Simulation summary

V_O–2Cl complex near the a-SiO₂/a-InGaZnO₄ interface in model 2, 0.5 Å into the a-InGaZnO₄ from interface 1 by HSE (remark: one site in one model; includes a wider rearrangement of the stack; not checked against measurements) → binding energy of 2 Cl relative to free atoms (positive = bound), in charge state 0 before and after 6.63 eV